Calculations on a MnCoS₃(010) slab [No. 11] (8.2 Å thick film) with HSE06 (remark: doubtful) yield a work function of 5.8 eV.